* non-crystalline HfO<sub>2</sub> with 6.7 surface OH groups per square nanometer, reaction O-H* + MoOF4 → O-MoF4(OH)*, lateral cell area 1.19 nm², under 10 Pa of gas: transition-state theory on rev-vdW-DF2//r2SCAN+rVV10 (remark: this method missed its lab check on sticking probabilities; a higher saddle may lie on the way; includes a rearrangement of the surface; one patch of a glass that a learned potential made; other bonds change too; the adsorbed molecule has a nearly broken bond; the saddle may be that of another motion; with estimated vibrations) log10 of the rate constant of the reaction from the adsorbed state in s⁻¹ (250 °C) 0.2